Computed values

We ran r2SCAN on PBEsol geometries on aluminum atoms randomly occupying tantalum lattice sites in tetragonal tantalum trialuminide (Al3Ta) (I4/mmm, no. 139) (D022 structure, 6.2 per 100 lattice sites, or 25% of the Ta sites) and found that its N(EF) is 0.27 states/(eV atom). When cobalt atoms randomly occupying aluminum lattice sites in cubic cobalt aluminide (CoAl) (Pm-3m, no. 221) (6.1 per 100 lattice sites, or 12% of the Al sites, begun with parallel moments) is calculated with r2SCAN on PBEsol geometries (remark: this functional tends to overestimate metals' moments), the N(EF) is 0.36 states/(eV atom).